First-principles data

monoclinic Ga4As3Bi (C2, monoclinic), arsenic-site sulfur (site 1 of 2), 1 in 18
functional: DFT-HSE06
remark: doubtful
substitution energy E_sub: 0.52 eV